{"formula": "O1 S1 Sn2", "case": "2D sheet, biaxial in-plane strain ε = -2%", "xc": "PBE+D3(BJ)", "remark": "doubtful", "ionization energy [eV]": 4.9}
{"formula": "GeSi11", "sg": "C2", "case": "+0.75% shear strain between [100] and [010]", "xc": "Tersoff (force field)", "strain-induced change in total energy [meV per atom]": 0.247, "shearing stress [GPa]": 0.510}
{"formula": "rhombohedral Cu5 Ge2", "sg": "R-3m", "xc": "MACE-MPA-0 (machine-learned potential)", "formation energy [eV/atom]": 0.1}
{"formula": "Y2ZnSe4 spinel", "xc": "HSE06", "calculated Eg^dir [eV]": 1.137}
{"formula": "trigonal Nb1 S2 Sc1 Se2", "sg": "P3m1", "xc": "PBE+D3(BJ)", "average volume per atom [A^3/atom]": 20}
{"formula": "Mn2AgZn", "sg": "P4/mmm", "xc": "SevenNet-0 (machine-learned potential)", "remark": "doubtful: it relaxed to a cell whose proportions differ from the given one's by over 8%", "formation energy [eV/atom]": 0.2}
{"formula": "B1 MgTe", "xc": "r2SCAN", "Hill shear modulus [GPa]": 33.98, "modulus of elasticity (Hill average) [GPa]": 83.12, "Voigt-Reuss-Hill Poisson ratio ν_VRH": 0.223, "speed of sound (longitudinal, polycrystalline) [km s⁻¹]": 4.460, "transverse sound velocity vt of the polycrystalline aggregate [km s⁻¹]": 2.663, "Debye characteristic temperature from elastic data [K]": 295.0}
{"formula": "hexagonal Fe1 Te2 Zr6", "sg": "P-62m", "case": "+1.5% shear, axes [0001] and [11-20]", "xc": "LDA", "calculated bandgap energy [eV]": 0.0}
{"formula": "cubic ordered Mg0.5Cd0.5", "sg": "Fd-3m", "xc": "r2SCAN", "density of states N(E) averaged over approximately EF ± 0.2 eV [states/eV per atom]": 0.352, "average Fermi velocity [10⁵ m/s]": 12.22}
{"formula": "alpha-Cr2O3", "case": "5 GPa", "xc": "rev-vdW-DF2", "net spin moment [μB per atom]": 0.0}
{"formula": "tetragonal O4 Ti1 V1", "sg": "I-4m2", "case": "Imm2 starting structure", "xc": "PET-OMat-S (machine-learned potential)", "average volume per atom [A^3/atom]": 12}
{"formula": "trigonal Au1 Br2 Cl1 Na2", "sg": "P3m1", "xc": "PBEsol", "me* [mₑ]": 0.32}